Simulation summary

1. BaSe2S (space group P-421m, No. 113): AFQMC on cohesion (against r²SCAN+rVV10) correction by AFQMC to the cohesive energy -0.14 eV per atom